Calculated properties

crystal	system	method	remark	result
F-Si(100) surface (2×1, 1 F on each dimer atom)	etch step (*Si)2(*SiF)SiF + HF(g) → (*Si)2SiF2 + *SiHF (HF breaking the Si-Si dimer bond; doped with As; As in place of a subsurface Si, two bonds from the site), simulation cell of 1.18 nm²	r2SCAN+rVV10	a state is metallic, and so sensitive to the k-mesh; for very heavy doping, and the dopant's effect is uncertain by about 0.1 eV	equilibrium length of the product's new Si-F bond 1.59 angstrom; equilibrium length of the product's new Si-H bond 1.47 angstrom
α-cristobalite SiO2(101) with 4.9 single Si-OH groups per nm²	etch step (*O)2SiF2 + HF(g) + NH3(g) → (*O)SiF3 + *OH + NH3(g) (HF breaking the Si-O back bond, with NH3 as the proton's relay; once the site has reacted with 1 HF), surface area of 1.63 nm² per cell	r2SCAN+rVV10	-	d_Si-F (new bond, product) 1.57 angstrom; d_O-H (new bond, product) 0.96 angstrom